Calculated properties

Calculations on Rb4FeS4 [P4_2/nmc] with r2SCAN with spin–orbit coupling yield a magnetic anisotropy constant of 0.34 MJ/m³, a magnetic anisotropy energy of 0.60 meV per magnetic atom and a spin magnetisation of 0.17 T. Calculations on Zr2Ru5SnSi2 [P4/mbm] with DFT (r2SCAN) yield an absorption of a small sphere in water (400 to 700 nm) of 8.4 μm²/μm³ and an absorption of a small sphere in water (700 to 1350 nm) of 2.7 μm²/μm³. With DFT (r2SCAN), we obtain for MgHf4Pd15 [P4/mmm] a reflectance (450 nm) of 64 %, a reflectance (550 nm) of 60 %, a reflectance (633 nm) of 57 % and a reflectance (650 nm) of 56 %. Calculations on Cs9GaO4 [I4/mcm] with r2SCAN+rVV10 yield an electrons per atom (filled shells, Cs 5p) of 5.9, a band centre from the Fermi level (filled shells, Cs 5p) of -10.56 eV, an electrons per atom (filled shells, Ga 4s) of 0.5, a band centre from the Fermi level (filled shells, Ga 4s) of -6.22 eV, an electrons per atom (filled shells, Ga 4p) of 0.8 and a band centre from the Fermi level (filled shells, Ga 4p) of -4.18 eV. Calculations on C16H10HgN4O2 [P-1] with r2SCAN+rVV10 yield an electrons per atom (filled shells, N 2p) of 3.6, a band centre from the valence band top (filled shells, N 2p) of -4.77 eV, an electrons per atom (filled shells, H 1s) of 0.7 and a band centre from the valence band top (filled shells, H 1s) of -6.02 eV. With DFT (r2SCAN), we obtain for Y2IrAgC [P4/mmm] a wavelength (dip in reflectance) of 590 nm and a reflectance (dip in reflectance) of 41 %. Calculations on CsAsOF4 [P21/c] with DFT (r2SCAN) yield an elastic constant (C46) of -3.9 GPa. Calculations on 4H-SnS2 [P63mc] with r2SCAN+rVV10 yield a shear modulus of 23.0 GPa, a Young's modulus of 56.8 GPa, a Poisson ratio of 0.23, a density of 4.38 g/cm³, a hydrostatic bulk modulus of 25.1 GPa and a universal anisotropy index of 5.1. When SnS2 (P-3m1) is measured, the density is 4.5 g/cm³ (288 to 298 K). When SnS2 (berndtite, P-3m1) is measured, the bulk modulus is 29 GPa (single crystal, isothermal, linear P-V fit to 5 GPa, static compression). Calculations on VNi15Ge4 [P4/mmm] with DFT (r2SCAN) yield a mean Bader basin volume (V) of 9.0 Å³, a mean Bader basin volume (Ni) of 10.8 Å³ and a mean Bader basin volume (Ge) of 12.4 Å³. Calculations on Tm2CrS4 [Pca2_1] with hybrid DFT (HSE06) (remark: 4f levels left out) yield a theoretical band gap of 1.15 eV. With DFT (r2SCAN), we obtain for Sc4Ni2CuGa [R-3m] a states at the Fermi level per eV per atom of its element (Sc 3d) of 0.61, a states at the Fermi level per eV per atom of its element (Ni 3d) of 0.43, a states at the Fermi level per eV per atom of its element (Cu 3d) of 0.080, a states at the Fermi level per eV per atom of its element (Ga 4s) of 0.032 and a states at the Fermi level per eV per atom of its element (Ga 4p) of 0.27. Calculations on TlCaHfF7 [Cmcm] with DFT (r2SCAN) yield an electrons per atom (filled shells, Tl 6s) of 1.9, a band centre from the valence band top (filled shells, Tl 6s) of -1.23 eV, an electrons per atom (filled shells, Tl 6p) of 0.3, a band centre from the valence band top (filled shells, Tl 6p) of -2.47 eV, an electrons per atom (filled shells, Hf 5d) of 1.4 and a band centre from the valence band top (filled shells, Hf 5d) of -3.45 eV. With r2SCAN+U+rVV10, we obtain for Mn3TiO8 [R-3m] a bulk modulus of 80 GPa. Calculations on La2CuIn7 [P4mm] with DFT (r2SCAN) yield an interband ε2 (3 eV) of 15 and an interband ε2 (5 eV) of 5.0. Calculations on Nb2CoB2 [P4/mbm] with DFT (r2SCAN) yield an elastic constant (C11) of 404 GPa, an elastic constant (C12) of 169 GPa, an elastic constant (C13) of 179 GPa, an elastic constant (C33) of 438 GPa, an elastic constant (C44) of 235 GPa and an elastic constant (C66) of 200 GPa. Calculations on PtAg2Ga8 [C2/m] with DFT (r2SCAN) yield a mean Bader basin volume (Pt) of 23.3 Å³, a mean Bader basin volume (Ag) of 19.9 Å³ and a mean Bader basin volume (Ga) of 16.7 Å³.